With r2SCAN, we obtain for ordered Ba0.5Sr0.5Ga3In (P4mm) a lattice constant a of 4.628 Å, a lattice constant c of 11.15 Å, a density of 6.071 g/cm³, a mean distance to the nearest neighbour of 2.843 Å and a mean distance from In to its 5 nearest neighbours of 2.770 Å.
Calculations on Te at the Se position (TeSe) (2-fold site) in Ga5P3Se3 (Pm) (1 out of 9) with r2SCAN yield a lattice constant a of 3.865 Å, a lattice constant b of 11.68 Å, a lattice constant c of 5.524 Å, a mean distance from the doped site to its 2 nearest neighbours of 2.524 Å and a change in volume per atom of 1.299 %.
With PBEsol, we obtain for P at the N position (PN) in CeN (Fm-3m) (12.5% P doping) a lattice constant a of 5.082 Å, a mean distance from the doped site to its 6 nearest neighbours of 2.656 Å and a change in volume per atom of 5.701 %.
With r2SCAN, we obtain for Br at the O position (BrO) in alpha-PbO2-type SnO2 (1 out of 16) a lattice constant a of 4.851 Å, a lattice constant b of 5.931 Å, a lattice constant c of 5.370 Å, a mean distance from the doped site to its 3 nearest neighbours of 2.517 Å and a change in volume per atom of 8.434 %.
Calculations on Cr3C2 (Cmcm) with r2SCAN yield a lattice constant a of 2.815 Å, a lattice constant b of 9.197 Å, a lattice constant c of 6.851 Å, a density of 6.740 g/cm³, a mean distance to the nearest neighbour of 1.960 Å and a mean distance from Cr to its 4 nearest neighbours of 2.021 Å. In experiments on Cr3C2 (Pnma), the density is 6.68 g/cm³ (288 to 298 K).
With r2SCAN, we obtain for Ba2PdAg3Ga4 (P-4m2) (remark: doubtful: the k-mesh, or the interpolation on it, may be too coarse) a lattice constant a of 4.574 Å and a lattice constant c of 11.01 Å.
Calculations on Sn4AuCo2 (R-3m) with r2SCAN yield a lattice constant a of 4.157 Å, a lattice constant c of 27.10 Å, a density of 9.699 g/cm³, a mean distance to the nearest neighbour of 2.616 Å and a shortest distance between two atoms of 2.587 Å.
Calculations on Si substituting for Al in GaAlS2Se (Cm) (1 in 6) with r2SCAN yield a lattice constant a of 12.33 Å, a lattice constant b of 3.805 Å, a lattice constant c of 5.453 Å, a mean distance from the doped site to its 4 nearest neighbours of 2.312 Å and a change in volume per atom of 0.340 %.